Q: What does GGA-PBEsol give for MgSn2Pb2Se3Te2 (#8) (remark: doubtful: it includes the strain energy of another functional's geometry)?
A: The energy of mixing from MgPb4Se3Te2 and MgSn4Se3Te2 in the Cm structure is 2.391 meV/atom.